| Crystal | Space group | experimental value | Theory | Result |
|---|---|---|---|---|
| ZnSe<sub>2</sub>O<sub>5</sub> | Pbcn, #60 | - | r²SCAN | density 4.69 g cm⁻³; energy relative to the most stable decomposition products -6 meV/atom; energy of cohesion 3.61 eV atom⁻¹ |
| Ca(BF4)2 | P4/nnc | - | r²SCAN | density 2.36 g cm⁻³; energy relative to the most stable decomposition products 10 meV/atom; energy of cohesion 5.41 eV atom⁻¹ |
| TaCuGa<sub>2</sub> | P4/mmm, #123 | - | r²SCAN | density 10.95 g cm⁻³; energy relative to the most stable decomposition products 40 meV/atom; energy of cohesion 4.58 eV atom⁻¹; electronic DOS g(E<sub>F</sub>) 0.20 per eV per atom |
| BaMg8Zn7Si16P32 | P-4 | - | LAK | density 2.79 g cm⁻³; energy relative to the most stable decomposition products 52 meV/atom |
| LiGdAg7Hg16Ga7S32 | P-42m | - | r²SCAN | density 6.10 g cm⁻³; energy relative to the most stable decomposition products 50 meV/atom; energy of cohesion 2.78 eV atom⁻¹ |
| NaSr<sub>2</sub>Co<sub>8</sub>Be<sub>6</sub>Si<sub>2</sub> | P4/mmm, #123 | - | r²SCAN | density 4.72 g cm⁻³; energy relative to the most stable decomposition products 115 meV/atom; energy of cohesion 4.13 eV atom⁻¹; electronic DOS g(E<sub>F</sub>) 0.53 per eV per atom |
| hexagonal CuS | - | density 4.7 g/cm³ (covellite, specific gravity), cohesive energy 670.2 kJ/mol (standard enthalpy of atomisation at 298 K) | r²SCAN | density 4.74 g cm⁻³; energy relative to the most stable decomposition products 8 meV/atom; energy of cohesion 3.70 eV atom⁻¹; electronic DOS g(E<sub>F</sub>) 0.28 per eV per atom |
| Ca<sub>2</sub>AlTaO<sub>6</sub> | P2<sub>1</sub>/c, #14 | - | r²SCAN | density 5.77 g cm⁻³; energy relative to the most stable decomposition products -31 meV/atom; energy of cohesion 6.64 eV atom⁻¹ |
| Pd<sub>12</sub>GaTe<sub>20</sub>Cl<sub>3</sub> | P-3m1, #164 | - | r2SCAN+rVV10 | density 7.02 g cm⁻³; energy relative to the most stable decomposition products 48 meV/atom; energy of cohesion 3.49 eV atom⁻¹; electronic DOS g(E<sub>F</sub>) 0.42 per eV per atom |
| Ni<sub>23</sub>Ge<sub>6</sub>Se<sub>4</sub> | C222, #21 | - | r²SCAN | density 8.44 g cm⁻³; energy relative to the most stable decomposition products 18 meV/atom; energy of cohesion 4.51 eV atom⁻¹; electronic DOS g(E<sub>F</sub>) 0.39 per eV per atom |
| Mo4AgB4Sb | I-42m | - | r²SCAN | density 8.45 g cm⁻³; energy relative to the most stable decomposition products 78 meV/atom |
| Rb<sub>2</sub>MgAu<sub>9</sub> | Pmm2, #25 | - | r²SCAN | density 12.25 g cm⁻³; energy relative to the most stable decomposition products 57 meV/atom; energy of cohesion 3.10 eV atom⁻¹; electronic DOS g(E<sub>F</sub>) 0.27 per eV per atom |
| TiAl<sub>2</sub>Ge | I4/mmm, #139 | - | LDA | density 4.85 g cm⁻³; energy relative to the most stable decomposition products 3 meV/atom; electronic DOS g(E<sub>F</sub>) 0.49 per eV per atom |
| Mg7PtV16O48 | P-1 | - | r²SCAN | density 3.95 g cm⁻³; energy relative to the most stable decomposition products 21 meV/atom; energy of cohesion 5.75 eV atom⁻¹ |
| Ta2SbO6F3 | I222 | - | PBEsol | density 5.79 g cm⁻³; energy relative to the most stable decomposition products 32 meV/atom |
| D022 NbPd<sub>3</sub> | - | - | r²SCAN | density 11.21 g cm⁻³; energy relative to the most stable decomposition products -41 meV/atom; energy of cohesion 5.12 eV atom⁻¹; electronic DOS g(E<sub>F</sub>) 0.46 per eV per atom |